Relaxed structures from a DFT study of Ge on B's site at the As core of the 30° Shockley partial in BAs (F-43m)

They can include metastable forms and reference structures, such as a clean host or a free molecule. Learned potentials proposed many of the starting structures, and made any amorphous part.

The defect in the dipole's cell (As288B287Ge, net moment 1 μB), relaxed in r2SCAN:
576
Lattice="18.0959 -16.6167 0.8433 17.1672 16.6167 -0.6945 0 0 13.5337" pbc="T T T"
As 10.556 7.956 -0.268
B 12.532 8.638 -0.168
B 24.26 8.64 -0.21
B 14.603 3.105 -0.062
As 14.535 5.178 -0.114
As 20.402 5.179 -0.092
B 16.489 5.867 -0.091
B 22.339 5.877 -0.137
As 16.469 7.938 -0.104
As 22.321 7.938 -0.146
B 18.423 8.625 -0.099
As 12.547 10.722 -0.147
As 18.426 10.695 -0.076
B 14.524 11.399 -0.085
B 20.378 11.38 -0.096
As 18.516 2.414 -0.019
B 20.449 3.112 -0.045
As 20.4 13.449 -0.042
As 14.569 13.474 -0.017
B 16.543 14.166 0.008
As 10.904 -0.419 0.132
As 16.674 -0.354 0.088
B 12.801 0.322 0.081
B 18.6 0.342 0.068
B 10.943 -2.491 0.247
B 22.655 -2.404 0.223
As 24.706 -5.839 0.373
B 9.052 -5.294 0.404
As 9.044 -3.268 0.396
As 26.687 -3.012 0.42
As 7.092 -5.934 0.5
B 26.681 -5.123 0.468
B 5.174 -2.486 0.604
As 5.221 -0.394 0.729
B 28.707 -2.371 0.774
B 3.334 0.341 0.815
As 34.762 -0.356 0.971
B 32.849 0.353 1.018
As 3.5 2.43 0.98
B 5.485 3.121 1.024
As 5.578 5.2 1.147
As 28.852 -0.293 1.155
As 9.755 2.289 1.327
B 29.113 3.185 1.295
As 29.138 5.233 1.323
B 7.56 5.901 1.284
B 25.253 5.913 1.444
B 9.569 8.674 1.385
As 27.18 2.523 1.487
B 11.66 3.093 1.55
As 11.572 5.175 1.491
As 23.323 5.195 1.541
As 13.523 7.949 1.54
As 25.241 7.961 1.451
As 21.438 2.423 1.647
B 23.362 3.129 1.584
As 17.475 5.175 1.611
B 13.538 5.869 1.559
B 19.421 5.866 1.6
As 19.399 7.933 1.588
B 15.488 8.632 1.583
B 21.345 8.621 1.558
As 15.496 10.707 1.609
As 21.343 10.683 1.577
B 17.459 11.393 1.626
B 21.535 0.351 1.729
As 15.588 2.41 1.662
B 17.528 3.105 1.661
As 17.496 13.467 1.687
B 19.454 14.159 1.678
B 17.74 -13.473 1.841
As 8.066 -0.557 1.846
As 13.763 -0.366 1.8
As 19.604 -0.348 1.762
As 25.397 -0.292 1.753
B 9.905 0.266 1.798
B 15.689 0.338 1.769
As 15.784 -14.173 1.853
As 17.792 -11.402 1.904
B 19.754 -10.71 1.92
As 19.775 -8.635 1.947
B 15.865 -7.945 1.945
As 15.852 -5.878 1.934
B 17.797 -5.184 1.922
As 11.917 -3.149 1.947
As 17.755 -3.114 1.873
B 13.843 -2.437 1.885
B 19.698 -2.42 1.87
B 13.913 -10.699 1.957
As 13.92 -8.638 1.976
B 21.739 -7.945 1.988
As 21.735 -5.867 1.972
B 11.949 -5.215 1.99
B 23.697 -5.166 2.034
As 23.666 -3.087 1.965
B 25.619 -2.354 2.021
As 25.684 -8.625 2.122
B 10.026 -7.983 2.076
As 10.018 -5.936 2.083
B 8.064 -2.563 2.095
As 27.679 -5.844 2.206
B 6.119 -5.253 2.217
B 27.166 0.572 2.174
As 6.126 -3.201 2.255
B 29.667 -5.188 2.376
B 6.277 0.26 2.425
As 29.706 -3.108 2.45
B 31.709 -2.439 2.527
As 2.373 -0.363 2.498
B 0.456 0.348 2.547
As 31.899 -0.354 2.695
As 6.303 2.312 2.721
B 30.024 0.35 2.776
As 30.078 2.453 2.927
B 28.169 5.922 3.036
B 26.208 3.288 3.139
As 26.208 5.292 3.133
As 8.576 5.357 3.051
As 10.572 7.987 3.119
Ge 8.546 2.991 3.154
B 10.591 5.897 3.152
B 22.346 5.875 3.246
As 22.324 7.937 3.237
B 24.268 8.627 3.173
B 12.544 8.656 3.219
As 12.55 10.736 3.241
As 12.641 2.391 3.31
As 24.327 2.46 3.279
B 14.587 3.103 3.33
B 20.455 3.109 3.337
As 14.532 5.176 3.272
As 20.406 5.178 3.291
B 16.487 5.866 3.293
As 16.468 7.938 3.28
B 18.423 8.626 3.284
As 18.428 10.696 3.307
B 14.525 11.406 3.304
B 20.381 11.382 3.288
As 20.41 13.453 3.342
B 18.619 0.343 3.447
B 24.362 0.37 3.391
As 18.522 2.414 3.364
As 14.565 13.479 3.374
B 16.538 14.168 3.398
As 18.688 -14.178 3.522
B 20.662 -13.478 3.545
As 10.84 -0.395 3.548
As 16.687 -0.353 3.469
As 22.478 -0.334 3.46
B 12.766 0.321 3.48
B 14.844 -13.464 3.573
As 14.878 -11.397 3.628
As 20.723 -11.404 3.613
B 16.827 -10.706 3.608
As 16.841 -8.636 3.632
B 18.794 -7.945 3.636
As 18.784 -5.874 3.623
B 14.871 -5.192 3.626
B 20.737 -5.182 3.645
As 14.83 -3.124 3.58
As 20.695 -3.111 3.588
B 10.928 -2.466 3.64
B 16.765 -2.424 3.553
B 22.641 -2.403 3.611
B 22.698 -10.717 3.674
As 11.005 -8.651 3.745
As 22.727 -8.633 3.697
B 12.946 -7.952 3.68
As 12.933 -5.892 3.671
B 24.699 -7.939 3.795
As 24.709 -5.844 3.761
B 9.039 -5.251 3.791
As 9.018 -3.193 3.787
As 26.701 -3.027 3.799
As 7.094 -5.934 3.884
B 26.688 -5.132 3.851
B 5.194 -2.488 3.996
B 27.227 0.567 3.998
B 28.735 -2.389 4.136
As 5.296 -0.406 4.123
B 3.381 0.336 4.193
As 34.743 -0.355 4.381
As 28.984 -0.317 4.416
B 32.823 0.351 4.431
As 3.511 2.426 4.4
B 5.498 3.105 4.472
As 5.585 5.194 4.53
B 29.132 3.193 4.645
As 27.212 2.515 4.717
As 29.145 5.237 4.696
B 7.561 5.904 4.728
B 9.568 8.674 4.78
As 11.571 5.173 4.89
As 23.321 5.197 4.934
B 13.538 5.867 4.944
B 25.251 5.916 4.857
As 13.523 7.947 4.926
As 25.241 7.963 4.855
B 21.344 8.62 4.941
As 25.524 -0.277 5.013
As 15.591 2.41 5.046
As 21.434 2.423 5.039
B 11.668 3.087 4.984
B 17.53 3.105 5.042
B 23.356 3.131 4.975
As 17.476 5.176 4.994
B 19.422 5.866 4.982
As 19.399 7.932 4.971
B 15.489 8.63 4.968
As 15.499 10.705 4.992
As 21.342 10.681 4.962
B 17.461 11.391 5.009
B 15.697 0.339 5.144
B 21.516 0.351 5.138
As 9.767 2.276 5.096
As 17.5 13.465 5.069
B 19.458 14.159 5.059
As 15.778 -14.174 5.245
B 17.737 -13.473 5.234
As 13.776 -0.366 5.174
As 19.594 -0.348 5.164
As 17.79 -11.401 5.291
B 13.917 -10.696 5.337
B 19.753 -10.709 5.308
As 19.776 -8.634 5.332
B 15.866 -7.944 5.329
As 15.852 -5.878 5.318
B 17.797 -5.185 5.307
As 11.92 -3.148 5.326
As 17.753 -3.115 5.259
As 23.679 -3.076 5.343
B 13.846 -2.437 5.265
B 19.695 -2.42 5.257
B 9.844 0.237 5.267
As 13.921 -8.636 5.359
B 21.741 -7.943 5.375
As 21.739 -5.863 5.356
B 11.95 -5.215 5.369
B 23.704 -5.159 5.417
B 25.645 -2.341 5.385
As 25.682 -8.623 5.539
B 10.027 -7.984 5.454
As 10.02 -5.938 5.453
B 8.051 -2.568 5.53
As 27.675 -5.842 5.596
B 6.117 -5.26 5.603
As 6.121 -3.212 5.651
B 29.66 -5.182 5.767
As 29.693 -3.097 5.847
As 8.053 -0.568 5.829
B 6.248 0.322 5.842
B 31.69 -2.431 5.919
As 2.395 -0.364 5.871
B 0.482 0.348 5.921
As 31.801 -0.34 6.11
B 29.853 0.384 6.198
As 6.531 2.382 6.153
As 30.028 2.465 6.317
As 8.582 5.144 6.447
B 28.175 5.907 6.417
B 8.578 3.03 6.538
B 26.269 3.117 6.511
As 26.243 5.2 6.509
B 10.559 5.859 6.541
As 10.557 7.957 6.503
B 22.339 5.877 6.63
As 22.321 7.938 6.621
B 12.533 8.639 6.6
B 24.261 8.639 6.557
As 12.547 10.723 6.621
B 24.512 0.383 6.74
As 12.671 2.396 6.715
As 18.517 2.414 6.749
As 24.349 2.442 6.654
B 14.607 3.106 6.724
B 20.449 3.111 6.721
As 14.537 5.179 6.658
As 20.402 5.179 6.675
B 16.491 5.868 6.677
As 16.47 7.94 6.664
B 18.424 8.626 6.668
As 18.428 10.697 6.691
B 14.524 11.399 6.683
B 20.381 11.383 6.672
As 20.405 13.455 6.727
As 22.56 -0.334 6.82
B 18.6 0.342 6.835
As 14.569 13.474 6.751
B 16.542 14.167 6.775
As 18.693 -14.177 6.91
B 20.659 -13.477 6.939
B 16.761 -2.425 6.937
As 10.913 -0.415 6.944
As 16.674 -0.354 6.856
B 12.808 0.321 6.856
B 14.821 -13.471 6.961
As 14.869 -11.4 7.013
As 20.727 -11.403 6.998
B 16.823 -10.708 6.993
As 16.84 -8.637 7.015
B 18.794 -7.945 7.02
As 18.786 -5.872 7.006
B 14.867 -5.193 7.01
B 20.741 -5.18 7.028
As 14.826 -3.124 6.965
As 20.702 -3.106 6.969
B 10.945 -2.488 7.032
B 22.655 -2.404 6.991
B 22.706 -10.723 7.061
As 11.001 -8.656 7.128
As 22.728 -8.635 7.083
B 12.943 -7.956 7.063
As 12.928 -5.893 7.055
B 24.696 -7.929 7.191
As 24.705 -5.838 7.151
B 9.054 -5.297 7.171
B 26.682 -5.123 7.24
As 9.047 -3.273 7.167
As 26.687 -3.012 7.189
As 7.093 -5.935 7.268
B 5.182 -2.474 7.377
B 28.707 -2.371 7.542
As 5.24 -0.373 7.513
B 3.346 0.346 7.589
As 34.761 -0.356 7.74
B 32.848 0.353 7.786
As 3.54 2.43 7.77
B 5.551 3.109 7.842
As 28.851 -0.293 7.922
As 5.593 5.189 7.919
B 29.111 3.185 8.062
As 29.138 5.232 8.09
B 7.578 5.86 8.086
B 25.253 5.912 8.211
As 25.242 7.959 8.218
B 9.566 8.666 8.158
As 9.654 2.357 8.3
As 27.179 2.523 8.254
B 11.618 3.09 8.342
B 23.362 3.129 8.35
As 11.571 5.17 8.268
As 23.324 5.195 8.308
B 13.535 5.868 8.328
As 13.52 7.947 8.309
B 21.346 8.622 8.325
As 21.344 10.683 8.345
As 15.595 2.41 8.437
As 21.439 2.423 8.413
B 17.533 3.105 8.431
As 17.477 5.176 8.379
B 19.422 5.867 8.367
As 19.4 7.933 8.356
B 15.486 8.631 8.351
As 15.496 10.706 8.376
B 17.459 11.393 8.393
B 19.455 14.161 8.444
As 19.605 -0.348 8.529
As 25.397 -0.291 8.52
B 15.693 0.338 8.539
B 21.535 0.352 8.496
As 17.497 13.467 8.454
As 15.782 -14.173 8.622
B 17.737 -13.473 8.614
As 17.755 -3.114 8.64
B 19.699 -2.419 8.637
As 8.079 -0.568 8.613
As 13.768 -0.366 8.574
B 9.893 0.3 8.591
As 17.792 -11.401 8.673
B 13.913 -10.699 8.724
B 19.754 -10.709 8.691
As 13.92 -8.638 8.742
As 19.775 -8.635 8.716
B 15.865 -7.945 8.711
As 15.852 -5.878 8.7
As 21.735 -5.867 8.741
B 17.797 -5.184 8.689
As 11.921 -3.155 8.721
As 23.665 -3.085 8.734
B 13.845 -2.439 8.655
B 10.027 -7.985 8.843
B 21.739 -7.946 8.759
B 11.951 -5.219 8.759
B 23.696 -5.163 8.806
B 25.619 -2.354 8.789
As 25.693 -8.654 8.906
As 10.02 -5.938 8.851
B 8.068 -2.571 8.863
B 27.166 0.572 8.941
As 27.678 -5.85 8.975
B 6.12 -5.253 8.984
As 6.129 -3.201 9.024
B 29.664 -5.191 9.144
As 29.704 -3.111 9.218
B 6.334 0.312 9.205
B 31.707 -2.44 9.294
As 2.376 -0.361 9.264
B 0.458 0.348 9.313
As 31.897 -0.355 9.462
B 30.023 0.35 9.543
As 6.55 2.381 9.533
As 30.075 2.453 9.694
As 8.578 5.142 9.823
B 28.168 5.922 9.803
B 8.573 3.032 9.867
B 26.208 3.288 9.906
As 26.208 5.291 9.9
B 10.556 5.856 9.919
As 10.555 7.955 9.885
B 24.269 8.626 9.939
As 24.327 2.46 10.046
As 14.532 5.176 10.039
B 22.346 5.875 10.013
As 16.468 7.938 10.047
As 22.324 7.936 10.004
B 12.53 8.64 9.985
As 12.544 10.725 10.007
As 12.634 2.397 10.077
As 18.527 2.414 10.131
B 14.586 3.103 10.099
B 20.459 3.109 10.104
As 20.407 5.178 10.058
B 16.487 5.866 10.06
B 18.423 8.626 10.051
As 18.429 10.698 10.073
B 14.521 11.4 10.07
B 20.383 11.385 10.054
As 14.563 13.476 10.14
As 20.414 13.458 10.107
As 16.691 -0.354 10.236
As 22.478 -0.333 10.227
B 12.761 0.324 10.247
B 18.621 0.343 10.214
B 24.361 0.371 10.158
B 16.536 14.167 10.164
As 18.694 -14.178 10.288
B 14.84 -13.464 10.34
B 20.672 -13.478 10.311
As 14.833 -3.125 10.347
B 16.767 -2.425 10.32
As 10.835 -0.395 10.315
As 14.877 -11.396 10.395
As 20.728 -11.404 10.38
B 16.826 -10.705 10.375
B 22.706 -10.722 10.441
As 16.84 -8.635 10.399
B 12.946 -7.955 10.447
B 18.793 -7.944 10.402
As 12.935 -5.897 10.437
As 18.783 -5.873 10.39
B 14.872 -5.193 10.393
B 20.736 -5.182 10.411
As 20.695 -3.11 10.355
B 10.929 -2.467 10.409
B 22.64 -2.401 10.378
As 11.005 -8.652 10.512
As 22.73 -8.638 10.464
As 24.711 -5.849 10.528
B 24.703 -7.947 10.562
B 9.039 -5.253 10.558
B 26.687 -5.134 10.618
As 9.02 -3.197 10.555
As 26.701 -3.028 10.566
As 7.094 -5.935 10.65
B 5.198 -2.475 10.757
B 27.227 0.567 10.765
B 28.734 -2.39 10.903
As 5.308 -0.385 10.874
B 3.387 0.339 10.952
As 34.741 -0.356 11.145
As 3.546 2.425 11.144
As 28.983 -0.317 11.183
B 32.821 0.351 11.196
B 5.549 3.106 11.212
As 5.593 5.188 11.298
B 29.131 3.193 11.412
As 27.212 2.515 11.484
As 29.144 5.237 11.463
B 7.577 5.86 11.463
B 9.565 8.666 11.541
As 9.627 2.352 11.625
As 11.565 5.166 11.646
B 25.251 5.916 11.624
As 25.241 7.962 11.622
B 11.603 3.084 11.715
B 23.357 3.131 11.742
As 23.321 5.197 11.701
B 13.532 5.864 11.709
B 19.422 5.866 11.749
As 13.519 7.943 11.69
As 19.399 7.933 11.737
B 15.486 8.628 11.734
B 21.344 8.62 11.707
As 21.341 10.681 11.728
As 25.524 -0.277 11.779
As 15.596 2.41 11.807
As 21.435 2.423 11.807
B 17.534 3.105 11.807
As 17.477 5.175 11.76
As 15.497 10.703 11.758
B 17.46 11.391 11.775
As 17.5 13.464 11.834
B 19.457 14.158 11.822
As 13.775 -0.366 11.937
As 19.595 -0.348 11.932
B 15.698 0.338 11.91
B 21.516 0.351 11.906
As 15.776 -14.174 12.009
B 17.734 -13.473 11.994
As 17.754 -3.115 12.026
B 13.847 -2.439 12.031
B 19.696 -2.42 12.024
B 9.806 0.294 11.981
As 17.79 -11.401 12.056
B 13.916 -10.696 12.104
B 19.753 -10.707 12.071
As 13.922 -8.636 12.126
As 19.775 -8.633 12.097
B 15.866 -7.944 12.096
B 21.74 -7.942 12.138
As 15.852 -5.878 12.085
As 21.739 -5.862 12.121
B 11.952 -5.22 12.133
B 17.797 -5.184 12.074
As 11.923 -3.157 12.087
As 23.679 -3.075 12.108
B 10.026 -7.984 12.221
As 10.02 -5.938 12.221
B 23.703 -5.158 12.18
B 25.644 -2.341 12.151
As 25.692 -8.654 12.286
B 8.049 -2.564 12.294
As 27.674 -5.848 12.361
B 6.116 -5.259 12.367
As 6.12 -3.209 12.412
B 29.658 -5.185 12.533
As 29.692 -3.1 12.613
As 8.048 -0.559 12.567
As 2.393 -0.364 12.628
B 6.24 0.321 12.607
B 31.689 -2.433 12.685
B 0.481 0.348 12.682
As 31.801 -0.341 12.876
As 6.519 2.382 12.913
B 29.853 0.384 12.965
As 30.028 2.465 13.084
B 8.559 3.036 13.198
As 8.576 5.146 13.202
B 28.175 5.907 13.185
B 26.269 3.118 13.278
As 26.243 5.2 13.276
B 10.556 5.857 13.299
As 12.665 2.397 13.439
As 24.349 2.442 13.421
B 24.512 0.383 13.507
As 22.56 -0.334 13.587
As 18.692 -14.177 13.662
B 14.821 -13.471 13.727
B 20.657 -13.476 13.676
As 14.826 -3.124 13.731
As 20.702 -3.106 13.736
B 16.761 -2.425 13.704
As 14.869 -11.4 13.779
As 20.725 -11.402 13.758
B 16.823 -10.708 13.758
B 22.703 -10.718 13.817
As 16.839 -8.637 13.782
As 22.727 -8.633 13.844
B 12.943 -7.956 13.831
B 18.794 -7.945 13.785
As 12.928 -5.894 13.821
As 18.786 -5.872 13.773
B 14.867 -5.193 13.777
B 20.741 -5.18 13.793
As 11.001 -8.656 13.896
B 24.697 -7.931 13.934
